Within r2SCAN meta-GGA, Co21In2B6 [Fm-3m] is found to have a cell volume per atom of 10.1 Å³/atom.

trigonal Ti2SnO6 (titanium tin oxide) [P-31m, #162] was studied in r2SCAN meta-GGA, where its cell volume per atom equals 10.8 Å³/atom.

Within DFT (PBEsol), tetragonal Y2Os5P2 (yttrium osmium phosphide) [P4/mmm, #123] is found to have a cell volume per atom of 15.8 Å³/atom.

tetragonal CsTbTe4 (cesium terbium telluride) [P4/nbm, #125] was studied in HSE06 hybrid DFT, where its cell volume per atom equals 37.5 Å³/atom.